Calculated properties

| Compound | Space group | System | Theory | Remark | Density of states within about 0.2 eV of the Fermi level [states/eV per atom] | Energy relative to the unstrained cell [meV/atom] |
|---|---|---|---|---|---|---|
| LiCo2O4 | P2/m | -0.75% uniaxial strain along [010] | DFT (PBE) | doubtful | 0.553 | 0.456 |